Calculated properties

OsRuP4 (P2/m) / DFT (PBEsol) (remark: doubtful) / static ε$_{r}$ 30.5
YSF (Pnma) / DFT (PBEsol) / static ε$_{r}$ 11.8
Sr$_{2}$PBr (I4$_{1}$/amd) / DFT (PBEsol) (remark: doubtful) / static ε$_{r}$ 13.4
Cs3TaS4 (I-43m), on the lattice of Tl3TaS4 / DFT (PBEsol) / static ε$_{r}$ 7.2
barium tungsten oxide Ba$_{2}$WO$_{5}$ (Pnma), under uniaxial strain of +3% in the [001] direction / r2SCAN meta-GGA / static ε$_{r}$ 61.5
lanthanum selenide La$_{2}$Se$_{3}$ (R$\bar{3}$c) / DFT (PBEsol) / static ε$_{r}$ 16.9
lanthanum palladium oxide La$_{2}$Pd$_{2}$O$_{5}$ (P4$_{2}$/m), shear strain of +3% between the [001] and [110] directions / DFT (PBEsol) / static ε$_{r}$ 18.8
magnesium yttrium zirconium nitride MgY$_{2}$ZrN$_{4}$ (I$\bar{4}$2m), same cell size and shape as MgIn$_{2}$ZrN$_{4}$ / r²SCAN+D3(BJ)-ATM / static ε$_{r}$ 10.6
BaCdOTe (P6$_{3}$mc) / DFT (PBEsol) / static ε$_{r}$ 12.3
Ba$_{2}$ScAsO$_{6}$ (Fm$\bar{3}$m) / DFT (PBEsol) / static ε$_{r}$ 24.1
BaHBrCl (Pm), under biaxial strain of -0.5% in the (001) plane / DFT (PBEsol) / static ε$_{r}$ 8.7
SrCaAl$_{2}$Si$_{2}$O$_{8}$F$_{2}$ (C2) / r2SCAN meta-GGA / static ε$_{r}$ 9.1
KTlS (P3m1) / DFT (PBEsol) / static ε$_{r}$ 9.9
Ac$_{2}$NSeI (C2/m) / DFT (PBEsol) / static ε$_{r}$ 13.6
cesium rubidium lanthanum oxide CsRbLa$_{2}$O$_{4}$ (P$\bar{6}$m2) / r2SCAN meta-GGA / static ε$_{r}$ 18.8
chalcopyrite-type ZnGeP$_{2}$, shear strain of +1.12% between the [100] and [001] directions / DFT (PBEsol) (remark: doubtful) / static ε$_{r}$ 13.9 [expt.: unstrained ZnGeP2 (chalcopyrite, I-42d): static permittivity 11.48]
GeO2 (Pna21), -0.5% uniaxial strain along [100] / DFT (PBEsol) / static ε$_{r}$ 5.5 [expt.: unstrained GeO2 (phase not stated): static permittivity 7.44 (in the basal plane, 298 K, infrared)]
TiGeSi$_{2}$O$_{8}$ (Immm), under biaxial strain of -0.8% in the (001) plane / DFT (PBEsol) / static ε$_{r}$ 20.9
Sr4TeS3 (Pm-3m) / DFT (PBEsol) / static ε$_{r}$ 14.2
Ge$_{3}$Se$_{4}$O$_{2}$ (P1), under biaxial strain of -1.2% in the (010) plane / r2SCAN meta-GGA / static ε$_{r}$ 10.5
CsAuSe3 (C2/c) / DFT (PBEsol) (remark: doubtful) / static ε$_{r}$ 12.1
CsHO (Cmc2$_{1}$), under biaxial strain of +1.5% in the (001) plane / r2SCAN meta-GGA / static ε$_{r}$ 12.1
KNaSe (P4/nmm) / GAM / static ε$_{r}$ 10.4
MgZn$_{2}$CdSTe$_{3}$ (Pm) / DFT (PBEsol) (remark: doubtful) / static ε$_{r}$ 10.5
NaLi2BrI2 (I4/mmm), at 2 GPa / AM05 / static ε$_{r}$ 11.2
YCuOSe (P4/nmm) / DFT (PBEsol) / static ε$_{r}$ 19.8
FrRbK$_{2}$OI$_{2}$ (I4mm) / DFT (PBEsol) / static ε$_{r}$ 7.2
Rb₂Cs₂OIBr (I4mm) / r2SCAN meta-GGA / static ε$_{r}$ 7.4
SrSc2O4 (P21/m) / DFT (PBEsol) / static ε$_{r}$ 16.2
pyrochlore Sc$_{2}$Si$_{2}$O$_{7}$ (Fd$\bar{3}$m), -3% equibiaxial strain in (111), other strain components zero / DFT (PBEsol) / static ε$_{r}$ 18.2
lead platinum tungsten oxide PbPtWO$_{6}$ (P312) / DFT-LDA / static ε$_{r}$ 25.8
ordered Cs$_{0.4}$Na$_{0.6}$H (C2/m) / DFT (PBEsol) / static ε$_{r}$ 11.5